| crystal | symmetry | system | theory | result | measured |
|---|---|---|---|---|---|
| MgSnS2 | P4/mmm | fixed MgSnSe2 cell | DFT (LDA) | density of states within about 0.2 eV of the Fermi energy 0.050 states/eV per atom | - |
| L12 LuAl3 | - | - | PW91 | density of states within about 0.2 eV of the Fermi energy 0.347 states/eV per atom | - |
| Pb2GeSn | P3m1 | - | DFT-r2SCAN | density of states within about 0.2 eV of the Fermi energy 0.219 states/eV per atom; ⟨vF⟩ 4.134 10⁵ m/s | - |
| Heusler MnCo2Si | Fm-3m | - | DFT-PBEsol | density of states within about 0.2 eV of the Fermi energy 0.302 states/eV per atom; ⟨vF⟩ 5.174 10⁵ m/s; degree of spin polarisation around EF 97.05 %; highest spin moment of any atom 2.936 μ_B; unscreened plasma energy averaged over polarisation directions 4.670 eV; orientationally averaged ρλ figure of merit 12.74 10⁻¹⁶ Ω m² | ordered moment 3.6 μB (L21, for Mn) |